DFT results

At the DFT (r2SCAN) level, a Zn atom (bonded to 3 O; to 4 O without the defect; 2.89 Å from the defect) at interstitial H (charge -1; as a hydroxyl; nearest metals Zn at 2.3 Å, Zn at 2.6 Å, Zn at 2.6 Å, In at 2.7 Å and Zn at 2.9 Å) in amorphous InGaZnO<sub>4</sub> quenched at 3 K/ps (remark: not checked against measurements; a learned potential made the glass; metals trap two of the electrons, and in HSE06 such forms are almost never as stable as charge +1; includes a lasting rearrangement of the glass; without the cell's charged background, about 0.2 eV higher per unit of positive charge; with the core hole its sign may differ) shows an initial-state Zn 1s core-level shift (CLS) from the mean Zn binding energy in the defect-free film of 0.71 eV and a change in the atom's initial-state Zn 1s binding energy on introducing the defect of 0.48 eV.
According to DFT (r2SCAN), a Zn atom (bonded to 4 O; 3.59 Å from the defect) at an O vacancy (charge +2; the missing O was bonded to 3 Ga; nearest metals Ga at 2.3 Å, Ga at 2.3 Å, Ga at 2.6 Å, Ga at 2.8 Å and Ga at 3.5 Å) in amorphous Ga-Zn oxide (Ga:Zn = 5:1) (remark: not checked against measurements; a learned potential made the glass; without the cell's charged background, about 0.2 eV higher per unit of positive charge; with the core hole its sign may differ) has an initial-state Zn 1s core-level shift (CLS) from the mean Zn binding energy in the defect-free film of 0.36 eV and a change in the atom's initial-state Zn 1s binding energy on introducing the defect of 0.09 eV.
At the DFT (r2SCAN) level, a Zn atom (bonded to 4 O; 3.92 Å from the defect) at an O vacancy (charge 0; the missing O was bonded to 2 In and 2 Zn; nearest metals Zn at 1.7 Å, In at 1.8 Å, In at 2.5 Å, Zn at 2.6 Å and Zn at 3.5 Å) in amorphous In-Ga-Zn oxide (In:Ga:Zn = 1:1:2) (remark: not checked against measurements; a learned potential made the glass; with the core hole its sign may differ) shows an initial-state Zn 1s core-level shift (CLS) from the mean Zn binding energy in the defect-free film of -0.30 eV and a change in the atom's initial-state Zn 1s binding energy on introducing the defect of -0.20 eV.
At the DFT (r2SCAN) level, a Zn atom (bonded to 4 O and 1 H; to 4 O without the defect; 1.82 Å from the defect) at interstitial H (charge -1; as H on metal; nearest metals Zn at 1.6 Å, Zn at 1.8 Å, In at 2.6 Å, In at 2.8 Å and Zn at 3.2 Å) in amorphous oxide of In and Zn in the atomic ratio 1:1 (remark: not checked against measurements; a learned potential made the glass; usually not the lowest form at this charge; includes a lasting rearrangement of the glass; without the cell's charged background, about 0.2 eV higher per unit of positive charge; with the core hole its sign may differ) shows an initial-state Zn 1s core-level shift (CLS) from the mean Zn binding energy in the defect-free film of -0.11 eV and a change in the atom's initial-state Zn 1s binding energy on introducing the defect of 0.03 eV.
At the DFT (r2SCAN) level, a Zn atom (bonded to 4 O; to 5 O without the defect; 2.01 Å from the defect) at an O vacancy holding one H (charge -1; as H on metal; the missing O was bonded to 1 Ga and 3 Zn; nearest metals Ga at 1.7 Å, Zn at 2.0 Å, Zn at 2.7 Å, Zn at 3.1 Å and Zn at 3.2 Å) in amorphous indium gallium zinc oxide with an atomic ratio of In:Ga:Zn = 1:3:6 (remark: not checked against measurements; a learned potential made the glass; it may ionize in a larger cell; metals trap two of the electrons, and in HSE06 such forms are almost never as stable as charge +1; without the cell's charged background, about 0.2 eV higher per unit of positive charge; with the core hole its sign may differ) shows an initial-state Zn 1s core-level shift (CLS) from the mean Zn binding energy in the defect-free film of 0.55 eV and a change in the atom's initial-state Zn 1s binding energy on introducing the defect of 0.16 eV.
At the DFT (r2SCAN) level, a Zn atom (with a share of the trapped electrons; neighbours O at 1.97, 2.05 and 2.07 Å; nearest metal Zn at 2.50 Å; 1.58 Å from the defect) at an O vacancy holding one H (charge -1; as H on metal; the missing O was bonded to 4 Zn; nearest metals Zn at 1.1 Å, Zn at 1.6 Å, Zn at 2.2 Å, Zn at 3.2 Å and Zn at 3.3 Å) in amorphous In-Ga-Zn oxide (In:Ga:Zn = 1:1:4) (remark: not checked against measurements; a learned potential made the glass; metals trap two of the electrons, and in HSE06 such forms are almost never as stable as charge +1; includes a lasting rearrangement of the glass; without the cell's charged background, about 0.2 eV higher per unit of positive charge; with the core hole its sign may differ) shows an initial-state Zn 1s core-level shift (CLS) from the mean Zn binding energy in the defect-free film of 0.59 eV and a change in the atom's initial-state Zn 1s binding energy on introducing the defect of 0.80 eV.
According to DFT (r2SCAN), a Zn atom (neighbours O at 1.96, 2.00, 2.07, 2.14 and 2.15 Å; nearest metal In at 2.96 Å; 2.23 Å from the defect) at an O vacancy (charge +2; the missing O was bonded to 2 In, 1 Ga and 1 Zn; nearest metals Zn at 2.2 Å, Ga at 2.4 Å, In at 2.4 Å, In at 2.6 Å and Zn at 3.5 Å) in amorphous indium gallium zinc oxide with an atomic ratio of In:Ga:Zn = 2:1:1 (remark: not checked against measurements; a learned potential made the glass; without the cell's charged background, about 0.2 eV higher per unit of positive charge; with the core hole its sign may differ) has an initial-state Zn 1s core-level shift (CLS) from the mean Zn binding energy in the defect-free film of 0.30 eV and a change in the atom's initial-state Zn 1s binding energy on introducing the defect of 0.58 eV.
According to DFT (r2SCAN), a Zn atom (bonded to 4 O; 3.54 Å from the defect) at an O vacancy (charge +2; the missing O was bonded to 4 Zn; nearest metals Zn at 2.1 Å, Zn at 2.3 Å, Zn at 2.3 Å, Zn at 2.4 Å and Zn at 2.9 Å) in amorphous oxide of Ga and Zn in the atomic ratio 1:5 (remark: not checked against measurements; a learned potential made the glass; without the cell's charged background, about 0.2 eV higher per unit of positive charge; with the core hole its sign may differ) has an initial-state Zn 1s core-level shift (CLS) from the mean Zn binding energy in the defect-free film of -0.04 eV and a change in the atom's initial-state Zn 1s binding energy on introducing the defect of 0.22 eV.
At the DFT (r2SCAN) level, a Zn atom (bonded to 4 O; 2.46 Å from the defect) at interstitial H (charge +1; as a hydroxyl; nearest metals Zn at 2.4 Å, Zn at 2.5 Å, Ga at 2.6 Å, In at 2.7 Å and In at 2.8 Å) in amorphous indium gallium zinc oxide with an atomic ratio of In:Ga:Zn = 4:2:3 (remark: not checked against measurements; a learned potential made the glass; without the cell's charged background, about 0.2 eV higher per unit of positive charge; with the core hole its sign may differ) shows an initial-state Zn 1s core-level shift (CLS) from the mean Zn binding energy in the defect-free film of -0.15 eV and a change in the atom's initial-state Zn 1s binding energy on introducing the defect of 0.15 eV.
According to DFT (r2SCAN), a Zn atom (bonded to 4 O; 3.79 Å from the defect) at an O vacancy holding one H (charge +1; as H on metal; the missing O was bonded to 2 In, 1 Ga and 1 Zn; nearest metals Zn at 1.8 Å, In at 2.0 Å, In at 2.1 Å, Ga at 2.8 Å and Ga at 3.5 Å) in amorphous In-Ga-Zn oxide (In:Ga:Zn = 3:1:2) (remark: not checked against measurements; a learned potential made the glass; without the cell's charged background, about 0.2 eV higher per unit of positive charge; with the core hole its sign may differ) has an initial-state Zn 1s core-level shift (CLS) from the mean Zn binding energy in the defect-free film of -0.12 eV and a change in the atom's initial-state Zn 1s binding energy on introducing the defect of -0.02 eV.
At the DFT (r2SCAN) level, a Zn atom (bonded to 4 O and 1 H; to 4 O without the defect; 1.71 Å from the defect) at interstitial H (charge -1; as H on metal; nearest metals Zn at 1.7 Å, Zn at 1.7 Å, Zn at 2.6 Å, Zn at 2.6 Å and Zn at 2.7 Å) in amorphous In-Zn oxide (In:Zn = 1:3) (remark: not checked against measurements; a learned potential made the glass; usually not the lowest form at this charge; without the cell's charged background, about 0.2 eV higher per unit of positive charge; with the core hole its sign may differ) shows an initial-state Zn 1s core-level shift (CLS) from the mean Zn binding energy in the defect-free film of 0.29 eV and a change in the atom's initial-state Zn 1s binding energy on introducing the defect of -0.01 eV.
At the DFT (r2SCAN) level, a Zn atom (bonded to 5 O; 2.57 Å from the defect) at interstitial H (charge -1; as a hydroxyl; nearest metals Ga at 2.4 Å, Zn at 2.5 Å, Zn at 2.5 Å, Zn at 2.6 Å and Zn at 3.0 Å) in amorphous Ga-Zn oxide (Ga:Zn = 1:2) (remark: not checked against measurements; a learned potential made the glass; it may ionize in a larger cell; metals trap two of the electrons, and in HSE06 such forms are almost never as stable as charge +1; without the cell's charged background, about 0.2 eV higher per unit of positive charge; with the core hole its sign may differ) shows an initial-state Zn 1s core-level shift (CLS) from the mean Zn binding energy in the defect-free film of -0.10 eV and a change in the atom's initial-state Zn 1s binding energy on introducing the defect of 0.10 eV.
At the DFT (r2SCAN) level, a Zn atom (bonded to 4 O; 3.83 Å from the defect) at interstitial H (charge -1; as H on metal; nearest metals Ga at 1.7 Å, Zn at 2.0 Å, Zn at 2.4 Å, Zn at 2.8 Å and Zn at 3.2 Å) in amorphous In-Ga-Zn oxide (In:Ga:Zn = 2:1:3) (remark: not checked against measurements; a learned potential made the glass; usually not the lowest form at this charge; without the cell's charged background, about 0.2 eV higher per unit of positive charge; with the core hole its sign may differ) shows an initial-state Zn 1s core-level shift (CLS) from the mean Zn binding energy in the defect-free film of -0.22 eV and a change in the atom's initial-state Zn 1s binding energy on introducing the defect of -0.21 eV.
According to DFT (r2SCAN), a Zn atom (bonded to 4 O; 2.61 Å from the defect) at an O vacancy holding two H (charge +2; as one H on metal and a hydroxyl; the missing O was bonded to 3 Ga; nearest metals Ga at 1.8 Å, Ga at 2.4 Å, Ga at 2.8 Å, Ga at 2.9 Å and Ga at 3.1 Å) in amorphous indium gallium zinc oxide with an atomic ratio of In:Ga:Zn = 1:4:1 (remark: not checked against measurements; a learned potential made the glass; without the cell's charged background, about 0.2 eV higher per unit of positive charge; with the core hole its sign may differ) has an initial-state Zn 1s core-level shift (CLS) from the mean Zn binding energy in the defect-free film of 0.22 eV and a change in the atom's initial-state Zn 1s binding energy on introducing the defect of 0.01 eV.
At the DFT (r2SCAN) level, a Zn atom (bonded to 5 O; 3.66 Å from the defect) at an O vacancy holding one H (charge -1; as H on metal; the missing O was bonded to 2 In and 1 Ga; nearest metals Ga at 1.6 Å, In at 1.9 Å, In at 2.3 Å, In at 3.2 Å and Zn at 3.3 Å) in amorphous indium gallium zinc oxide with an atomic ratio of In:Ga:Zn = 1:2:1 (remark: not checked against measurements; a learned potential made the glass; metals trap two of the electrons, and in HSE06 such forms are almost never as stable as charge +1; without the cell's charged background, about 0.2 eV higher per unit of positive charge; with the core hole its sign may differ) shows an initial-state Zn 1s core-level shift (CLS) from the mean Zn binding energy in the defect-free film of -0.10 eV and a change in the atom's initial-state Zn 1s binding energy on introducing the defect of -0.09 eV.
At the DFT (r2SCAN) level, a Zn atom (bonded to 4 O; 3.83 Å from the defect) at an O vacancy (charge 0; the missing O was bonded to 1 In and 3 Zn; nearest metals In at 1.3 Å, Zn at 1.7 Å, Zn at 2.4 Å, Zn at 2.6 Å and Zn at 3.5 Å) in amorphous oxide of In and Zn in the atomic ratio 1:2 (remark: not checked against measurements; a learned potential made the glass; with the core hole its sign may differ) shows an initial-state Zn 1s core-level shift (CLS) from the mean Zn binding energy in the defect-free film of -0.42 eV and a change in the atom's initial-state Zn 1s binding energy on introducing the defect of -0.34 eV.
At the DFT (r2SCAN) level, a Zn atom (bonded to 4 O; to 5 O without the defect; 2.44 Å from the defect) at interstitial H (charge -1; as H on metal; nearest metals Ga at 1.8 Å, In at 2.0 Å, Zn at 2.4 Å, In at 2.5 Å and Ga at 2.8 Å) in amorphous indium gallium zinc oxide with an atomic ratio of In:Ga:Zn = 3:2:1 (remark: not checked against measurements; a learned potential made the glass; usually not the lowest form at this charge; includes a lasting rearrangement of the glass; without the cell's charged background, about 0.2 eV higher per unit of positive charge; with the core hole its sign may differ) shows an initial-state Zn 1s core-level shift (CLS) from the mean Zn binding energy in the defect-free film of 0.46 eV and a change in the atom's initial-state Zn 1s binding energy on introducing the defect of 0.41 eV.
At the DFT (r2SCAN) level, a Zn atom (bonded to 4 O; 2.62 Å from the defect) at an O vacancy (charge +2; the missing O was bonded to 1 In, 1 Ga and 2 Zn; nearest metals In at 2.2 Å, Zn at 2.6 Å, Zn at 2.8 Å, Ga at 2.9 Å and Zn at 3.0 Å) in amorphous In-Ga-Zn oxide (In:Ga:Zn = 5:1:6) (remark: not checked against measurements; a learned potential made the glass; the structure isn't a minimum in HSE06; without the cell's charged background, about 0.2 eV higher per unit of positive charge; with the core hole its sign may differ) shows an initial-state Zn 1s core-level shift (CLS) from the mean Zn binding energy in the defect-free film of 0.49 eV and a change in the atom's initial-state Zn 1s binding energy on introducing the defect of 0.45 eV.
According to DFT (r2SCAN), a Zn atom (bonded to 5 O; 3.74 Å from the defect) at an O vacancy holding one H (charge +1; as H on metal; the missing O was bonded to 4 Zn; nearest metals Zn at 1.8 Å, Zn at 1.8 Å, Zn at 2.4 Å, Zn at 2.9 Å and Zn at 3.1 Å) in amorphous oxide of In and Zn in the atomic ratio 1:5 (remark: not checked against measurements; a learned potential made the glass; without the cell's charged background, about 0.2 eV higher per unit of positive charge; with the core hole its sign may differ) has an initial-state Zn 1s core-level shift (CLS) from the mean Zn binding energy in the defect-free film of -0.24 eV and a change in the atom's initial-state Zn 1s binding energy on introducing the defect of -0.05 eV.
At the DFT (r2SCAN) level, a Zn atom (bonded to 5 O; to 4 O without the defect; 3.75 Å from the defect) at interstitial H (charge -1; as H on metal; nearest metals Zn at 1.6 Å, In at 2.0 Å, In at 3.3 Å, Ga at 3.4 Å and In at 3.6 Å) in amorphous indium gallium zinc oxide with an atomic ratio of In:Ga:Zn = 2:2:1 (remark: not checked against measurements; a learned potential made the glass; usually not the lowest form at this charge; includes a lasting rearrangement of the glass; without the cell's charged background, about 0.2 eV higher per unit of positive charge; with the core hole its sign may differ) shows an initial-state Zn 1s core-level shift (CLS) from the mean Zn binding energy in the defect-free film of 0.19 eV and a change in the atom's initial-state Zn 1s binding energy on introducing the defect of 0.26 eV.
According to DFT (r2SCAN), a Zn atom (bonded to 4 O; 2.44 Å from the defect) at interstitial H (charge -1; as H on metal; nearest metals Zn at 1.7 Å, Zn at 1.7 Å, Zn at 2.4 Å, Zn at 3.1 Å and In at 3.1 Å) in amorphous indium gallium zinc oxide with an atomic ratio of In:Ga:Zn = 1:3:2 (remark: not checked against measurements; a learned potential made the glass; usually not the lowest form at this charge; without the cell's charged background, about 0.2 eV higher per unit of positive charge; with the core hole its sign may differ) has an initial-state Zn 1s core-level shift (CLS) from the mean Zn binding energy in the defect-free film of 0.13 eV and a change in the atom's initial-state Zn 1s binding energy on introducing the defect of 0.09 eV.
According to DFT (r2SCAN), a Zn atom (bonded to 4 O; 2.44 Å from the defect) at an O vacancy holding two H (charge +2; as one H on metal and a hydroxyl; the missing O was bonded to 3 In and 1 Zn; nearest metals Zn at 1.9 Å, In at 2.1 Å, In at 2.2 Å, In at 2.4 Å and In at 3.6 Å) in amorphous In-Ga-Zn oxide (In:Ga:Zn = 4:1:1) (remark: not checked against measurements; a learned potential made the glass; without the cell's charged background, about 0.2 eV higher per unit of positive charge; with the core hole its sign may differ) has an initial-state Zn 1s core-level shift (CLS) from the mean Zn binding energy in the defect-free film of 0.01 eV and a change in the atom's initial-state Zn 1s binding energy on introducing the defect of 0.07 eV.
At the DFT (r2SCAN) level, a Zn atom (bonded to 4 O; 3.23 Å from the defect) at an O vacancy holding one H (charge +1; as H on metal; the missing O was bonded to 1 In and 2 Ga; nearest metals Ga at 2.1 Å, Ga at 2.4 Å, In at 2.7 Å, Zn at 3.2 Å and Zn at 3.2 Å) in amorphous In-Ga-Zn oxide (In:Ga:Zn = 2:1:2) (remark: not checked against measurements; a learned potential made the glass; without the cell's charged background, about 0.2 eV higher per unit of positive charge; with the core hole its sign may differ) shows an initial-state Zn 1s core-level shift (CLS) from the mean Zn binding energy in the defect-free film of -0.02 eV and a change in the atom's initial-state Zn 1s binding energy on introducing the defect of 0.43 eV.